When tetragonal Ni3UO6 (nickel uranium oxide) [I4/mmm, #139] is calculated with r²SCAN+U, the mass density is 7.54 g/cm3 and the formation energy ΔE_cp relative to the most competing phases is 110 meV atom⁻¹. We ran r²SCAN+U on RbCuFeF7 [Pc] and found that its mass density is 4.05 g/cm3 and its formation energy ΔE_cp relative to the most competing phases is -5 meV atom⁻¹. When rhombohedral FrCeV2O7 (francium cerium vanadium oxide) [R3m, #160] is calculated with DFT (r2SCAN), the mass density is 4.05 g/cm3, the formation energy ΔE_cp relative to the most competing phases is 43 meV atom⁻¹ and the D(E_F) is 0.52 per eV per atom. When orthorhombic intermetallic K2AuBi [Cmcm, #63] is calculated with r²SCAN+rVV10, the mass density is 5.87 g/cm3, the formation energy ΔE_cp relative to the most competing phases is -36 meV atom⁻¹ and the atomization energy per atom is 2.54 eV per atom.